Simulation summary

Formula  Symmetry  Method  Result
Mn5O8  C2/m  r2SCAN+U  mean free path at which the normalized cumulative κph reaches 0.5 at room temperature in r²SCAN+U BTE calculations 50.8 nm; 4-phonon to total scattering rate ratio τ_4ph⁻¹/τ_tot⁻¹ for heat-carrying modes (phonon BTE, r2SCAN+U, 300 K) 5.0 %
LiNbO3-type MnTiO3  -  r2SCAN+U  mean free path at which the normalized cumulative κph reaches 0.5 at room temperature in r²SCAN+U BTE calculations 39.4 nm; 4-phonon to total scattering rate ratio τ_4ph⁻¹/τ_tot⁻¹ for heat-carrying modes (phonon BTE, r2SCAN+U, 300 K) 5.5 %; Δκ_lat/κ_lat on full isotopic enrichment of every element (r2SCAN+U, 300 K) 0.17 %
CrTaO4  C2/m  r2SCAN+U  mean free path at which the normalized cumulative κph reaches 0.5 at room temperature in r²SCAN+U BTE calculations 117.5 nm; 4-phonon to total scattering rate ratio τ_4ph⁻¹/τ_tot⁻¹ for heat-carrying modes (phonon BTE, r2SCAN+U, 300 K) 3.2 %
SrZnFe(PO4)2  P-1  r2SCAN+U  mean free path at which the normalized cumulative κph reaches 0.5 at room temperature in r²SCAN+U BTE calculations 23.6 nm; 4-phonon to total scattering rate ratio τ_4ph⁻¹/τ_tot⁻¹ for heat-carrying modes (phonon BTE, r2SCAN+U, 300 K) 8.8 %